At the DFT-PBEsol level, the ordered Mg₀.₂Zn₀.₈S(11-20) surface [R3m, No. 160] (thickness t = 7.8 Å) (remark: doubtful: it includes the strain energy of another functional's geometry) shows a surface formation energy of 0.5 J m⁻².

At the DFT (r2SCAN) level, the (11-20) surface of TiTaC2 [R-3m] (9.3 Å film) shows a surface formation energy of 3.8 J m⁻².

According to DFT (r2SCAN), the Nb₂TiHf₃N₆(100) surface [C2/m, No. 12] (thickness t = 6.7 Å) (remark: doubtful: it includes the strain energy of another functional's geometry) has a surface formation energy of 1.6 J m⁻².

At the DFT-PBEsol level, the PtCo₂Si₆(10-10) surface [P-3m1, No. 164] (thickness t = 9.9 Å) shows a surface formation energy of 1.9 J m⁻².

According to MACE-MPA-0 (machine-learned potential), the Co₂GeS₂Se(001) surface [P2₁, No. 4] (thickness t = 16.6 Å) has a surface formation energy of 0.7 J m⁻².

According to DFT-PBE, the NiAs-type molybdenum mononitride(10-10) surface (thickness t = 5.0 Å) (remark: doubtful: it includes the strain energy of another functional's geometry) has a surface formation energy of 0.7 J m⁻².

At the DFT-PBE level, the ordered Ba₀.₅Sr₀.₅F₂(100) surface [Pmn2₁, No. 31] (thickness t = 8.0 Å) shows a surface formation energy of 0.4 J m⁻².

At the DFT (LDA) level, the WC-type niobium mononitride(11-20) surface (thickness t = 7.3 Å) (remark: doubtful: it includes the strain energy of another functional's geometry) shows a surface formation energy of 3.7 J m⁻².